Computed values

| formula | symmetry | method | cell volume per atom [Å³/atom] |
|---|---|---|---|
| Na$_2$SnCl$_4$F$_2$ | C2/m | SevenNet-0 (machine-learned potential) | 22.8 |
| In$_2$AlAs$_2$Sb | I$\bar{4}$m2 | DFT-PBEsol | 28.2 |